[PBEsol ΔSCF on r2SCAN+rVV10 geometries] bare Pt(111), C atom (in CH3In; bonded to 3 H and In) of reacted InMe3 (split into CH3In (on Pt) and 2 × CH3 (on Pt)), coverage 0.94 per nm² (remark: not checked against measurements; other products may be lower; a charge-transfer final state, so the main line may lie higher): work-function-corrected C 1s BE shift (adsorbate-free surface Φ added) relative to C coordinated to 3 H and one In in trimethylindium (TMI) vapor = 0.07 eV
[DD-PBE0 on HSE06 geometries] zinc-blende BN, complex formed by nitrogen-site carbon and boron-site beryllium, charge -1, spin 1/2, about C3v symmetry, nucleus: Be with 3 N at 1.63 Å and 1 C at 1.82 Å, part of the defect, 1.82 Å from the atom with the most spin: ⁹Be isotropic hyperfine interaction constant a = -15.2 MHz, dipolar hyperfine coupling constant T of ⁹Be (A∥ = a_iso + 2T) = -4.55 MHz, ⁹Be quadrupole coupling constant = 1.17 MHz, site spin magnetisation (Voronoi-cell integration) = 0.146 electrons
[RPBE//rev-vdW-DF2] N2O adsorbed on Rh(111) with an O precoverage of 9.9 nm⁻², surface cell area 1.01 nm² (remark: the same calculation in rev-vdW-DF2 missed its lab check on clean surfaces; the search may have missed a lower arrangement of the layer; it binds differently on the clean surface): adsorption energy difference from the bare surface (positive if weaker) = -0.11 eV
[r2SCAN+rVV10 on rev-vdW-DF2 geometries] clean nickel (111) surface, ordered monolayer of the phosphonic acid C11H26NO3P (R-PO(OH)2 → RPO3H* + ½ H2, R = 11-aminoundecyl), 3.21 × 10¹⁴ molecules/cm², 1 per cell (remark: not checked against measurements; uncertain by about 0.2 μB): m_spin(coated FM slab) − m_spin(uncoated FM slab) = 0.1 μB per molecule
[r2SCAN] extra Sn atom in H-free amorphous silicon oxycarbide with 9% C, q = +1, ensemble mean over amorphous models, lowest-energy site in each (remark: this method missed its lab check; the glass is a bond-switching model): nearest-neighbor distance of Sn = 2.23 Å
[r2SCAN+rVV10] a free-standing (101) film of 6 cation layers cut from tetragonal (P42/nmc) HfO2, indexed on a 3.6 × 3.6 × 5.2 Å cell, with 2 H2O taken up on each face, doped with 1 Ti for Hf per 45 Å² cell, dopants in the middle layers (remark: not checked against measurements; sensitive to the arrangement of H): mean bond-vector displacement upon doping in cation plane 1, counted from the undoped film's higher-vacuum-level face = 0.04 Å, mean bond-vector displacement upon doping in cation plane 2, counted from the undoped film's higher-vacuum-level face = 0.08 Å, mean bond-vector displacement upon doping in cation plane 3, counted from the undoped film's higher-vacuum-level face = 0.13 Å, mean bond-vector displacement upon doping in cation plane 4, counted from the undoped film's higher-vacuum-level face = 0.17 Å, mean bond-vector displacement upon doping in cation plane 5, counted from the undoped film's higher-vacuum-level face = 0.11 Å, mean bond-vector displacement upon doping in cation plane 6, counted from the undoped film's higher-vacuum-level face = 0.05 Å
[rev-vdW-DF2 on r2SCAN+rVV10 geometries] one O atom on free-standing graphene with a four-atom hole (one C and its three neighbours) whose 6 rim atoms each carry one H (remark: r2SCAN+rVV10 missed the one such barrier measured; partly strain, at r2SCAN+rVV10's lattice constant): energy of the penetration transition state with respect to the isolated atom = -2.42 eV, E_TS for penetration relative to ½ O2 = 0.64 eV, relative energy of the penetration transition state, pristine-sheet adatom reference = -0.25 eV
[r2SCAN with semicore states] amorphous In-Zn mixed oxide with a molar In-to-Zn ratio of 1:1, O atom (bonded to 2 In and 2 Zn at 2.00 to 2.23 Å), pristine, quenched model 6 (remark: such values missed their lab check; a learned potential made the glass): C_Q(¹⁷O) = -1.50 MHz
[r2SCAN] amorphous In-Ga oxide (In:Ga = 1:2), O atom (bonded to 1 In and 2 Ga; 2.67 Å from the defect) at an O vacancy holding one H (charge -1; as H on metal; the missing O was bonded to 3 Ga; nearest metals Ga at 1.6 Å, Ga at 2.1 Å, Ga at 2.9 Å, In at 3.1 Å and In at 3.4 Å) (remark: not checked against measurements; a learned potential made the glass; metals trap two of the electrons, and in HSE06 such forms are almost never as stable as charge +1; includes a lasting rearrangement of the glass; without the cell's charged background, about 0.2 eV higher per unit of positive charge; with the core hole its sign may differ): initial-state ΔBE(O 1s) vs. the O mean in the defect-free film = -0.27 eV, O 1s binding energy shift without final-state effects, relative to the same atom in the absence of the defect = -0.23 eV
[DD-RSH-CAM] ordered Hf0.5Zr0.5O2 in Cmmm, zirconium-site gold: zero-phonon transition energy for electron capture by the q = -1 defect = 3.27 eV, lattice relaxation energy for electron capture by the -1 charge state = 1.59 eV, avg. phonon energy (e⁻ capture at q = -1) = 78 meV, lower bound to the Huang-Rhys S factor for electron capture at a centre in charge state -1 = 20.3, classical energy barrier to non-radiative electron capture by the defect in charge state -1 = 0.45 eV, peak emission energy E_em for electron capture at charge -1 (if radiative) = 1.68 eV
[HSE06 ΔSCF on r2SCAN+rVV10 geometries] hydroxylated hexagonal La2O3(0001), with 10.0 OH per nm², Ti atom (in C4H12N2Ti; bonded to 2 N, and to 2 O of the surface) of the adsorbed product of the step O-H* + O-Ti(NMe2)3* → (O)2Ti(NMe2)2* + HNMe2 (earlier: Ti(NMe2)4 binds at O-H and loses NMe2 as HNMe2), coverage 0.83 per nm² (remark: its lab check passed, but had no case like this; one of several forms of this termination; the surface is metastable, as it has a lower form; its calibration, in a metal, may not carry over; the product may have lower forms; a little less sure, as it converged slowly; less sure for a transition metal in a compound): Ti 2p3/2 core-level binding energy (CLBE, from the surface's pre-adsorption vacuum level, aligned to one measured peak) = 459.64 eV
[PBEsol] one Au adatom on the W(110) surface biaxially compressed by 1.5% (remark: the same calculation in r2SCAN+rVV10 missed its lab check on metal adatoms): energy change on adsorbing an isolated atom on the surface (negative if bound) = -4.092 eV